| Formula | Symmetry | System | Method | Remark | Surface energy per unit area [J/m^2] |
|---|---|---|---|---|---|
| InAl2PAs2 | Cm | (010) surface, 6.1 Å film | PBE+D4 | doubtful: it includes the strain energy of another functional's geometry | 0.9 |